Calculated properties

## hexagonal Zr$_{2}$Hf (P6/mmm)
r2SCAN results
atomic volume: 22.6 A^3/atom

## monoclinic Hg$_{13}$Mn$_{2}$Li$_{2}$O$_{3}$ (Cm)
r2SCAN results
atomic volume: 20.2 A^3/atom

## SrAl2Se4 (I-4)
r2SCAN+rVV10 results
atomic volume: 27.1 A^3/atom

## monoclinic MoBaO$_{3}$ (P2$_{1}$/m)
r2SCAN+U results
atomic volume: 14.1 A^3/atom